Simulation summary

intermetallic Li2AuSn in F-43m (using the Li2CuSn cell parameters) was studied in DFT-PBEsol, where its mean nearest-neighbour distance equals 2.691 Å and its average of the 8 shortest interatomic distances from the Au site equals 2.691 Å.
Within DFT-PBEsol, Rb3As (rubidium arsenide) in P63/mmc (using the K3As cell parameters) is found to have a mean nearest-neighbour distance of 3.355 Å and a d_avg (Rb site to first-shell neighbours) of 3.652 Å.
Ga3P2Sb in I-4m2 (using the Ga3As2Sb cell parameters) was studied in DFT-PBEsol, where its mean nearest-neighbour distance equals 2.491 Å and its average of the 4 shortest interatomic distances from the P site equals 2.461 Å.
Within DFT-PBEsol, zinc-blende BeSe in F-43m (+1.5% uniaxial strain along [111], other dimensions held) is found to have a mean nearest-neighbour distance of 2.230 Å, a minimum distance from Be to its nearest neighbors of 2.230 Å and a longest Be–neighbour distance in the first coordination sphere of 2.247 Å.
intermetallic AlAg in P3m1 (using the AlCu cell parameters) was studied in DFT-PBEsol, where its mean nearest-neighbour distance equals 2.558 Å and its average of the 12 shortest interatomic distances from the Ag site equals 2.695 Å.
Within DFT-PBEsol, ScGaAlN3 (scandium gallium aluminum nitride) in P3m1 (using the ScInAlN3 cell parameters) is found to have a mean nearest-neighbour distance of 2.178 Å and an average of the 6 shortest interatomic distances from the Ga site of 2.205 Å.
Within DFT-PBEsol, intermetallic AuZn in Pm-3m (using the CuZn cell parameters) is found to have a mean nearest-neighbour distance of 2.516 Å and an average of the 8 shortest interatomic distances from the Au site of 2.516 Å.
ordered Si0.5Ge0.25Sn0.25 in P-4m2 ((001)-plane biaxial strain: +2%, cell clamped out of plane) was studied in DFT-PBEsol, where its mean nearest-neighbour distance equals 2.504 Å, its minimum distance from Ge to its nearest neighbors equals 2.473 Å and its longest Ge–neighbour distance in the first coordination sphere equals 2.473 Å.
Within DFT-r2SCAN, N2SiW in P3m1 (using the WAlN2 cell parameters) is found to have a mean nearest-neighbour distance of 1.846 Å and an average of the 4 shortest interatomic distances from the Si site of 1.777 Å.
GaBP2 in R3m (+3.6% shear strain between [0001] and [1-100]) was studied in DFT-PBEsol, where its mean nearest-neighbour distance equals 2.064 Å, its minimum distance from Ga to its nearest neighbors equals 2.242 Å and its longest Ga–neighbour distance in the first coordination sphere equals 2.334 Å.
Within DFT-PBEsol, φ-AgIn2 in I4/mcm (+1% biaxial strain in the (001) plane, other dimensions held) is found to have a mean nearest-neighbour distance of 2.907 Å, a minimum distance from Ag to its nearest neighbors of 2.800 Å and a longest Ag–neighbour distance in the first coordination sphere of 2.961 Å.
AgBiSe2 (silver bismuth selenide) in R-3m (using the AgBiS2 cell parameters) was studied in DFT-PBEsol, where its mean nearest-neighbour distance equals 2.729 Å and its average of the 6 shortest interatomic distances from the Se site equals 2.773 Å.
Within DFT-PBEsol, 3C-SiC in F-43m (+1% biaxial strain in the (001) plane, other dimensions held) is found to have a mean nearest-neighbour distance of 1.902 Å, a minimum distance from Si to its nearest neighbors of 1.902 Å and a longest Si–neighbour distance in the first coordination sphere of 1.902 Å.
Within DFT-r2SCAN, WSiC2 in P3m1 (on the lattice of WAlC2) is found to have a mean nearest-neighbour distance of 1.964 Å and an average of the 4 shortest interatomic distances from the Si site of 1.966 Å.
Zr2HfC3 (zirconium hafnium carbide) in P-3m1 (using the Zr2TiC3 cell parameters) was studied in DFT-PBEsol, where its mean nearest-neighbour distance equals 2.273 Å and its average of the 6 shortest interatomic distances from the Hf site equals 2.263 Å.
intermetallic Ni2Al3 in P-3m1 (using the Pt2Al3 cell parameters) was studied in DFT-PBEsol, where its mean nearest-neighbour distance equals 2.537 Å and its average of the 11 shortest interatomic distances from the Ni site equals 2.660 Å.
Within DFT-r2SCAN, LaAuGe (lanthanum gold germanide) in P63mc ((0001)-plane biaxial strain: +1.5%, cell clamped out of plane) is found to have a mean nearest-neighbour distance of 2.838 Å, a minimum distance from Au to its nearest neighbors of 2.647 Å and a longest Au–neighbour distance in the first coordination sphere of 2.647 Å.
Within DFT-PBEsol, hexagonal B2Re (uniaxial [0001] strain of +1%, laterally clamped) is found to have a mean nearest-neighbour distance of 1.960 Å, a minimum distance from B to its nearest neighbors of 1.819 Å and a longest B–neighbour distance in the first coordination sphere of 1.819 Å.
intermetallic PtZn in P4/mmm (using the NiZn cell parameters) was studied in DFT-PBEsol, where its mean nearest-neighbour distance equals 2.481 Å and its average of the 12 shortest interatomic distances from the Pt site equals 2.543 Å.
delta′-Al3Li in Pm-3m (using the ScAl3 cell parameters) was studied in DFT-PBEsol, where its mean nearest-neighbour distance equals 2.876 Å and its average of the 12 shortest interatomic distances from the Li site equals 2.876 Å.
Within DFT-PBEsol, intermetallic LaIn in Pm-3m (using the YIn cell parameters) is found to have a mean nearest-neighbour distance of 3.209 Å and an average of the 8 shortest interatomic distances from the La site of 3.209 Å.
Within DFT-PBEsol, intermetallic Li2CuPb in F-43m (using the Li2CuSn cell parameters) is found to have a mean nearest-neighbour distance of 2.691 Å and an average of the 8 shortest interatomic distances from the Pb site of 2.691 Å.
GeMgN2 in R-3m ((0001)-plane biaxial strain: +3%, cell clamped out of plane) was studied in DFT-PBEsol, where its mean nearest-neighbour distance equals 2.121 Å, its minimum distance from Ge to its nearest neighbors equals 2.081 Å and its longest Ge–neighbour distance in the first coordination sphere equals 2.081 Å.
InCu in P4/nmm (on the lattice of TiCu) was studied in DFT-PBEsol, where its mean nearest-neighbour distance equals 2.493 Å and its average of the 14 shortest interatomic distances from the In site equals 2.860 Å.